formula	system	functional	remark	result
gaseous ZrFCl	name: chlorofluorozirconium	r2SCAN-D4//ωB97X-D3(BJ)	not checked against measurements	adiabatic ionization energy 7.20 eV; vertical electron affinity 1.06 eV
SiCl* → Cl* + Si* on Ni-terminated δ-Ni₂Si(100) (b < a < c setting)	-	rev-vdW-DF2	this method missed its lab check; the saddle is mainly another motion than the bond's breaking	activation barrier from the adsorbed reactant 0.32 eV